First-principles data

Na4AgAlSn2 (space group C2/m) | revPBE | ΔEf -0.14 eV atom⁻¹